Simulation summary

Al on Si's site next to interstitial Cr in diamond cubic Si (Fd-3m) (charge 0, spin 5/2, about C3v symmetry, nucleus: Si with 4 Si at 2.35 to 2.36 Å, 4.5 Å from the atom with the most spin, mean of 6 alike) was studied in PBEsol on HSE06 geometries, where its Voronoi atomic spin population ρ equals 0.012 electrons.